1. CaMgSc4S8 (R3m): DFT (r2SCAN) largest longitudinal e 0.46 C/m², largest longitudinal d 9.1 pC/N, largest shear d 14.7 pC/N, size of hydrostatic d 0.6 pC/N, largest longitudinal g 85.2 mV m/N, largest thickness coupling k2 2.1 %
2. ordered BeSn0.5Si0.5P2 (I-4): DFT (r2SCAN) rms displacement along one axis at 0 K (Be) 0.067 Å, rms displacement along one axis at 0 K (Sn) 0.036 Å, rms displacement along one axis at 0 K (Si) 0.047 Å, rms displacement along one axis at 0 K (P) 0.047 Å
3. SrB2Se6 (Cmc21): r²SCAN+rVV10 and r²SCAN elastic constant (C44) 7.0 GPa, elastic constant (C55) 5.1 GPa, elastic constant (C66) 29.8 GPa
4. manganese palladium oxide Mn2PdO6 (P-31m): r²SCAN+U+rVV10 mean phonon frequency (Mn) 328 cm-1, mean phonon frequency (Pd) 267 cm-1, mean phonon frequency (O) 497 cm-1